Calculated properties

DFT (r2SCAN) predicts that Ba3CoO6 (C2/m) (remark: doubtful: two programs disagree under PBEsol) has a maximum spin magnetic moment on a single atom of 1.825 μB. AM05 predicts that BeMn3Te4 (#156) (in the BeCd3Te4 lattice) has a maximum spin magnetic moment on a single atom of 4.360 μB. As measured, MnTe (NiAs type, P63/mmc) has an ordered moment of 5 μB (for Mn). hybrid DFT (HSE06) predicts that wurtzite MnTe (remark: not the ground state) has a maximum spin magnetic moment on a single atom of 4.716 μB. DFT (LDA) predicts that MnC2N2SeS (#8) (remark: not the ground state) has a maximum spin magnetic moment on a single atom of 4.560 μB. DFT (r2SCAN) predicts that Fr2CuF5 (#123) has a maximum spin magnetic moment on a single atom of 1.161 μB. r2SCAN0 gives CsOsF6 (#148) a maximum spin magnetic moment on a single atom of 2.397 μB. DD-RSH-CAM gives Sc3VO4Br4 (#42) (under an applied pressure of 6 GPa) a maximum spin magnetic moment on a single atom of 1.676 μB. DFT (r2SCAN) gives BaSr2NiO4 (#15) (under an applied pressure of 5 GPa) a maximum spin magnetic moment on a single atom of 1.355 μB. Measurements on Fe3O4 (Fd-3m) at ambient pressure find an ordered moment of 3.7 μB (powder, for Fe, 298 K, B (octahedral) site, room temperature uncertain). DFT (r2SCAN) predicts that cubic Fe3O4 (under an applied pressure of 15 GPa) (remark: doubtful: the run may have ended in a false, metastable or unconverged electronic or spin state) has a maximum spin magnetic moment on a single atom of 3.936 μB. HISS gives ZnCrF6 (R-3) (+2.4% uniaxial strain along [0001], other dimensions held) a maximum spin magnetic moment on a single atom of 1.732 μB, an E_strained − E_unstrained of 1.938 meV atom⁻¹ and a uniaxial stress (+ tensile, − compressive) of 2.034 GPa. PBEsol+U+SOC gives CeIrSi3 (#107) (remark: doubtful) a maximum spin magnetic moment on a single atom of 0.133 μB. vdW-DF2 gives Li2CrOF5 (#8) (in the Li2MoOF5 lattice) a maximum spin magnetic moment on a single atom of 1.041 μB. PBEsol+SOC predicts that NiZrO3 (#148) has a maximum spin magnetic moment on a single atom of 1.548 μB and a maximum on-site orbital magnetic moment (absolute value) of 0.158 μB. hybrid DFT (HSE06) predicts that Ca4Al3CoO10 (#5) has a maximum spin magnetic moment on a single atom of 1.820 μB. DFT (r2SCAN) gives MgCu2WO6 (#146) a maximum spin magnetic moment on a single atom of 0.740 μB. Measurements on NiO (R-3m) find an ordered moment of 2 μB (rhombohedral, for Ni, neutron diffraction). DFT (r2SCAN) gives NiO (#166) a maximum spin magnetic moment on a single atom of 1.556 μB.